Simulation summary

Compound  Symmetry  Case  Method  Remark  Result
alpha-quartz SiO2  P3221  B on Si's site next to interstitial Cu, charge +1, spin 1/2, about C1 symmetry, nucleus: Cu with 3 O at 1.84 to 2.00 Å and 1 B at 2.53 Å, part of the defect and with the most spin  DD-PBE0 on HSE06 geometries  transition-metal guests' couplings missed their lab check; much of the isotropic part may be the PAW potential's error; the orbital term is left out, and may be large  isotropic ⁶³Cu HFCC -37.0 MHz
monoclinic zirconium oxide  -  copper at the zirconium position, charge -2, spin 1/2, about C1 symmetry, nucleus: Cu with 4 O at 1.91 to 2.10 Å, part of the defect and with the most spin  DD-PBE0 on HSE06 geometries  transition-metal guests' couplings missed their lab check; much of the isotropic part may be the PAW potential's error; the orbital term is left out, and may be large  isotropic ⁶³Cu HFCC -303 MHz
wurtzite zinc(II) oxide  No. 186  copper at the zinc position next to an interstitial hydrogen atom, charge +1, spin 1/2, about Cs symmetry, nucleus: Cu with 3 O at 1.84 to 1.90 Å and 1 H at 1.99 Å, part of the defect and with the most spin  DD-PBE0 on HSE06 geometries  transition-metal guests' couplings missed their lab check; much of the isotropic part may be the PAW potential's error; the orbital term is left out, and may be large  isotropic ⁶³Cu HFCC -209 MHz
monoclinic hafnium dioxide  No. 14  interstitial copper atom, charge 0, spin 1/2, about C1 symmetry, nucleus: Cu with 4 O at 1.95 to 2.37 Å and 4 Hf at 2.57 to 2.74 Å, part of the defect and with the most spin  DD-PBE0 on HSE06 geometries  transition-metal guests' couplings missed their lab check; this charge is never the stable one  isotropic ⁶³Cu HFCC 1995 MHz; dipolar ⁶³Cu hyperfine coupling A_dip (A∥ = A_iso + 2A_dip) 41.1 MHz